Calculated properties

AsH<sub>3</sub>/Ni(111), clean surface, coverage 1.20 per nm², intact by rev-vdW-DF2 (remark: at best metastable, as a reacted form is lower in r2SCAN+rVV10) → shortest As_ads–Ni_surf bond distance 2.27 Å